{"formula": "cubic Laves phase LaNi₂", "xc": "PBEsol", "remark": "without LO-TO splitting", "highest phonon wavenumber at q = 0 (without LO–TO splitting) [cm^-1]": 233}